Ti₄GeC₃ MAX phase
functional: r2SCAN meta-GGA
CIELAB lightness L*: 77
CIELAB a*: 2
b* value: 5
chroma C*: 5

Fr2KInSb2 (Ibam)
functional: r2SCAN+rVV10
nearest-neighbour bond length d(In–Sb): 2.93 Å
nearest-neighbour bond length d(K–Sb): 3.46 Å
nearest-neighbour bond length d(Fr–Sb): 3.86 Å

rhombohedral Ag₂Ga₄Al (R3̄m)
functional: r2SCAN meta-GGA
g(EF): 0.24 per eV per atom

Sc3InO (Imma)
functional: r2SCAN meta-GGA
O 2p PDOS per atom integrated over occupied states: 4.9
barycentre of the filled part of the O 2p band referenced to the Fermi energy: -6.82 eV

cubic Ni₂Zn₃Si (Fd3̄m)
functional: r2SCAN meta-GGA
stiffness coefficient c11: 254 GPa
stiffness coefficient c12: 102 GPa
stiffness coefficient c44: 67.1 GPa

monoclinic TiP₂O₇ (P2₁)
functional: r2SCAN meta-GGA
Ti-site Vzz: -0.79 ×10²¹ V/m²
ηQ(Ti): 0.30
Ti quadrupolar coupling constant CQ (absolute value): 4.73 MHz
highest pure quadrupole resonance frequency of titanium: 1.00 MHz

monoclinic SrV₂SbO₈ (C2/m)
functional: r2SCAN+U
stiffness coefficient c46: -9.6 GPa

rhombohedral Sc₆VO₁₂ (R3̄)
functional: r2SCAN meta-GGA
mean Bader charge on scandium atoms: 2.11 e
mean Bader charge on vanadium atoms: 2.42 e
mean Bader charge on oxygen atoms: -1.26 e

hexagonal Ba₂Mg₂Sb₂O (P6₃/mmc)
functional: r2SCAN+rVV10
dE_g/dP: -19.9 meV/GPa
calculated volumetric deformation potential of the energy gap: 0.90 eV
calculated direct-gap volume deformation potential aV: 1.40 eV
bulk modulus −V(∂P/∂V): 45.3 GPa

tetragonal YNi₄Ge₂ (P4₂/mnm)
functional: r2SCAN meta-GGA
Y 4d projected DOS at the Fermi level (states/eV per Y atom): 0.73
Ni 3d projected DOS at the Fermi level (states/eV per Ni atom): 0.90
Ge 4s projected DOS at the Fermi level (states/eV per Ge atom): 0.031
Ge 4p projected DOS at the Fermi level (states/eV per Ge atom): 0.53

monoclinic TaMo₆ (C2/m)
functional: r2SCAN meta-GGA
average volume of tantalum atoms by Bader partitioning: 14.9 Å3
average volume of molybdenum atoms by Bader partitioning: 16.1 Å3

cubic Fr₂PoBr₆ (Fm3̄m)
functional: r2SCAN+rVV10
ΔEf: -1.3 eV per atom

tetragonal Sc₅SiTe₄ (I4/m)
functional: r2SCAN meta-GGA
total spin magnetic moment with spin-orbit coupling: 0.87 μB per formula unit

monoclinic C₈H₇N₃O (P2₁/c)
functional: r2SCAN+rVV10
effective mass of holes at an angle of 16° to [101]: 2.7 m0
effective hole mass parallel to b: 5.4 m0

C12H12Br4CuN2 (P-1)
functional: r2SCAN+rVV10
stiffness coefficient c11: 18.7 GPa
stiffness coefficient c12: 10.1 GPa
stiffness coefficient c13: 5.2 GPa
stiffness coefficient c22: 14.7 GPa
stiffness coefficient c23: 7.6 GPa
stiffness coefficient c33: 25.0 GPa

orthorhombic FePd₆Al (Cmmm)
functional: r2SCAN meta-GGA
net magnetization: 0.43 T
spin polarization at EF: -26 %

hexagonal MgNb₄S₈ (P6₃/mmc)
functional: r2SCAN meta-GGA
mean Bader charge on magnesium atoms: 1.71 e
mean Bader charge on niobium atoms: 1.64 e
mean Bader charge on sulfur atoms: -1.03 e

cubic Sr₃LaP₃ (P2₁3)
functional: r2SCAN+rVV10
La-site Vzz: -3.42 ×10²¹ V/m²
ηQ(La): 0.00
La quadrupolar coupling constant CQ (absolute value): 17.1 MHz
highest pure quadrupole resonance frequency of lanthanum: 3.65 MHz
P-site Vzz: 2.53 ×10²¹ V/m²
ηQ(P): 0.19

Ba4Pd3Au (Pmm2)
functional: r2SCAN meta-GGA
CIELAB lightness L*: 71
CIELAB a*: 1
b* value: 1
chroma C*: 1

rhombohedral Tl(IO₃)₃ (R3̄)
functional: r2SCAN+rVV10
Tl 6s PDOS per atom integrated over occupied states: 0.7
Tl 6s-band center vs. VBM (occupied states): -5.48 eV
Tl 6p PDOS per atom integrated over occupied states: 0.8
Tl 6p-band center vs. VBM (occupied states): -3.60 eV
I 5p PDOS per atom integrated over occupied states: 2.2
I 5p-band center vs. VBM (occupied states): -4.80 eV

monoclinic Li₂HgNiF₆ (P2₁/c)
functional: r2SCAN+U
average electron effective mass: 0.71 m0

hexagonal ErIr₃B₂ (P6/mmm)
functional: r2SCAN meta-GGA
N(EF) with SOC: 0.32 per eV per atom

TiNi14Sb (P4/mmm)
functional: r2SCAN meta-GGA
nearest-neighbour Ni–Ni distance: 2.44 Å
nearest-neighbour bond length d(Ni–Sb): 2.52 Å
nearest-neighbour bond length d(Ti–Ni): 2.52 Å

trigonal Hf₂C (P3̄m1)
functional: r2SCAN meta-GGA
ωp: 3.95 eV
RMS Fermi velocity: 4.19 ×10⁵ m/s
ρ0 × λ: 14.1 ×10⁻¹⁶ Ω m²
smallest intraband plasma frequency: 2.81 eV
largest intraband plasma frequency: 4.40 eV
ρλ along the most favorable axis: 11.5 ×10⁻¹⁶ Ω m²